Simulation summary

According to DFT (LDA), Ca4HfPtO8 (space group P2/m) (remark: doubtful: it includes the strain energy of another functional's geometry) has a formation energy of -3.06 eV/atom. At the DFT-r2SCAN level, Nb2CrFe3 (space group R-3m) shows a lattice constant a of 4.853 Å and a lattice constant c of 11.26 Å. At the DFT-PBEsol level, a neutral Nb vacancy in TiNbZnSn (space group Pmmm) (32-atom cell) shows a density of states within about 0.4 eV of the Fermi level of 0.564 states/eV per atom. According to DFT-r2SCAN, the (11-20) surface of WB2 (space group R-3m) (7.5 Å film) has a mean distance to the nearest neighbour of 1.899 Å, a distance between the film's outermost nuclei of 6.187 Å and a shortest distance between two atoms of 1.664 Å. At the HISS level, a (100) slab of GeO2 (space group C2/m, monoclinic) (t_film = 13.7 Å) shows a calculated band gap of 5.47 eV. Experiment gives bulk GeO2 (rutile, P42/mnm) a band gap of 4.68 eV. According to rVV10, Cl(Se) (site 4 of 8) in ordered Hf0.5Zr0.25Ti0.25Se2 (space group P1, triclinic) (1/16 substitution) (remark: doubtful: it relaxed to a cell whose proportions differ from the given one's by over 8%) has a substitution energy of -0.79 eV. At the PET-MAD-S 1.6 (machine-learned potential) level, Cd(Al) (next to 3 Al, 2 Ni and 3 Pt) in PtNi3Cu2Al4 (space group P3m1, trigonal) (1/16 substitution) shows a substitution energy of 1.64 eV. At the v2-sregTM level, a (0001) film of Zr3In (about 10 Å thick, with Al for the outermost In) shows a density of states within about 0.2 eV of the Fermi level of 1.472 states/eV per atom. At the DFT-PBEsol level, the (010) surface of Pd3AgTe (space group P21/m) (9.4 Å film) shows a surface energy of 0.93 J/m2. According to DFT-r2SCAN, a (110) slab of NiBiO4 (space group I41md, tetragonal) (t_film = 7.1 Å) has a mean distance to the nearest neighbour of 1.907 Å, a distance between the film's outermost nuclei of 6.648 Å and a shortest distance between two atoms of 1.821 Å. According to BEEF-vdW, a (100) slab of FePd6Zn5 (space group C2/m, monoclinic) (t_film = 19.6 Å) has a work function of 4.89 eV. At the DFT-PBEsol level, the (100) surface of Zr2Sn (space group Pnma) (5.9 Å film) shows a density of states within about 0.2 eV of the Fermi level of 1.229 states/eV per atom.